TcAlGe(001) (P4/nmm, #129) | r²SCAN | E$_{surf}$ 1.4 J/m2
ZnInPS (R3m, #160) | HSE06 | computed minimum direct band gap 1.72 eV